formula	space group	system	theory	remark	result
HfO2	Pca21	F on O's site next to Mg on Hf's site	r²SCAN	-	transition level ε(3−/−) measured from the VBM 4.95 eV
ZrVO4 (110)	C2/m, #12	terminated by O over O and V	r²SCAN+U	-	energy of occupied surface states above the valence band maximum 0.25 eV; mean tensile surface stress (τ11 + τ22)/2 1.9 N/m
Ba2YFe3O8 (103)	P4/mmm, #123	terminated by a half-occupied layer of O over O and O	r²SCAN+U	-	out-of-plane displacement of outer oxygen atoms (positive away from the slab centre) 0.12 Å
V6O13 (20-1)	C2/m, #12	terminated by a half-occupied layer of O over V	r²SCAN	-	surface energy σ 0.90 J m-2
sinoite (Si2ON2)	-	substitutional carbon impurity at the nitrogen site	r²SCAN with HSE06 band edges	-	number of unpaired electrons per defect of charge +1 0.00; number of unpaired electrons per defect of charge 0 1; number of unpaired electrons per defect of charge -1 0.00
Ba5V3O12F apatite (10-10)	-	terminated by Ba over O, from the bulk band edges	r²SCAN	-	electron affinity χ 1.61 eV
perovskite YbCrO3 (010)	-	terminated by O over Cr, from the bulk band edges	r²SCAN	-	electron affinity χ 5.03 eV
ReBe2 (0001)	P63/mmc, #194	terminated by 3 Be over Re	r²SCAN	-	work function Φ 4.47 eV
EuCl2 (100)	Pnma, #62	terminated by Cl over Cl and 2 Eu, from the bulk band edges	HSE	-	ionization potential (IP) 5.69 eV
Sr2MgGe2O7 melilite	-	hydrogen in an interstitial position	r²SCAN with HSE06 band edges	further charges may be stable	transition level ε(−/+) measured from the VBM 4.01 eV; transition level ε(−/+) measured down from the CBM 1.48 eV
Tb3Si2S8I (110)	C2/c, #15	terminated by I over Tb, from the bulk band edges	HSE	4f levels left out	ionization potential (IP) 6.99 eV
Ag2HfTe3	C2/m	(20-1) surface, ending in Te over Te and HfTe	r²SCAN+rVV10	-	surface energy σ 0.28 J m-2
MgCd3S4 (110)	P-43m, #215	terminated by MgCdS2 over Cd2S2, from the bulk band edges	HSE	-	electron affinity χ 4.09 eV
CuPt-type InGaP2	-	phosphorus on the indium site	DD-RSH-CAM	further charges may be stable	transition level ε(+/2+) measured from the VBM 0.79 eV; transition level ε(+/2+) measured down from the CBM 0.77 eV; transition level ε(0/+) measured from the VBM 1.04 eV; transition level ε(0/+) measured down from the CBM 0.53 eV
Bi12SnO20	I23, #197	native oxygen interstitial	r²SCAN with HSE06 band edges	further charges may be stable	transition level ε(0/2+) measured from the VBM 1.03 eV; transition level ε(0/2+) measured down from the CBM 2.48 eV; transition level ε(2−/0) measured from the VBM 1.52 eV; transition level ε(2−/0) measured down from the CBM 2.00 eV
LaNiB3O7 (110)	Cmme, #67	terminated by a half-occupied layer of BO over O	r²SCAN+U	-	energy of occupied surface states above the valence band maximum 0.60 eV; mean tensile surface stress (τ11 + τ22)/2 0.5 N/m